Calculated properties

formula	case	theory	remark	solute binding energy relative to a substitutional site in bulk CoSi$_2$, negative if bound [eV]
Mn substituting for Co at the Σ11 (113)[1-10] symmetric tilt grain boundary in fluorite CoSi2	substituting for Co 2.0 Å from the boundary plane, one solute atom per 0.94 nm²	DFT (r2SCAN)	not checked against measurements	-0.12